Within GGA-PBEsol, a two-dimensional (2D) nanosheet of Zr2HfSnTe8 is found to have a work function of 5.12 eV.

A two-dimensional (2D) nanosheet of vanadium tribromide (strained +1.5% along both in-plane axes) was studied in GGA-PBEsol, where its work function equals 5.50 eV.

A two-dimensional (2D) nanosheet of HfSTe (using the MoSTe cell parameters) was studied in PBEsol+SOC (remark: doubtful), where its work function equals 5.17 eV.

A two-dimensional (2D) nanosheet of carbon (uniaxially strained by +3% along a shortest lattice vector) was studied in GGA-PBE (remark: doubtful), where its work function equals 4.34 eV.